DFT results

| Formula | Space group | Case | Method | Remark | Result |
|---|---|---|---|---|---|
| 1T-palladium diselenide | - | free-standing 2D crystal, thickness of 2 layers | BEEF-vdW | - | density of states within about 0.2 eV of the Fermi energy 0.436 states/eV per atom |
| intermetallic Pd<sub>3</sub>Al | I4/mcm, no. 140 | neutral C<sub>i</sub>, 32-atom simulation cell, Al-rich chemical potentials | DFT-PBEsol | doubtful | formation energy 0.85 eV |